r2SCAN gives CuPd2Sc (space group Fm-3m) a volume of 15.2 Å³/atom.
r2SCAN predicts that H10Pu4Th (space group I4/mmm) has a volume of 12.9 Å³/atom.
r2SCAN+U predicts that Ga2NiO4 (space group Imma) has a volume of 10.3 Å³/atom.
r2SCAN gives Cu4MgNiZn2 (space group P4/mmm) a volume of 12.5 Å³/atom.
r2SCAN+rVV10 predicts that F9O2RbRe2 (space group P2/c) has a volume of 14.3 Å³/atom.
r2SCAN+rVV10 predicts that C12H8N2O9P2VZn2 (space group P-1) has a volume of 10.6 Å³/atom.
r2SCAN+U+rVV10 predicts that Tl6MnBr8 (space group Fm-3m) has a volume of 37.1 Å³/atom.
r2SCAN gives In3Lu5 (space group P6_3/mcm) a volume of 26.8 Å³/atom.
r2SCAN gives Co5Al (space group P-62m) a volume of 11.1 Å³/atom.
r2SCAN+U+rVV10 predicts that Cl6HfV (space group P-31c) has a volume of 24.5 Å³/atom.
r2SCAN+rVV10 predicts that AlBa2CeS5 (space group Cmc2_1) has a volume of 26.9 Å³/atom.
r2SCAN+rVV10 gives B2Cl8NaTl (space group R-3) a volume of 23.0 Å³/atom.
r2SCAN+rVV10 gives C9H8OS (space group P2_12_12_1) a volume of 10.4 Å³/atom.
r2SCAN gives AgSnSr4 (space group C2/c) a volume of 40.5 Å³/atom.
r2SCAN gives Sr2Cu3Si5 (space group Ibam) a volume of 17.4 Å³/atom.
r2SCAN+rVV10 gives As2OSSr5 (space group P4/mmm) a volume of 27.9 Å³/atom.